Simulation summary

Within DFT (PBEsol), LiZn2AlS4 (I-42m, no. 121) is found to have a static permittivity of 8.

AgAlSnS4 (I-4, no. 82) (+1.6% biaxial strain in the (001) plane) was studied in DFT (PBEsol), where its static permittivity equals 10.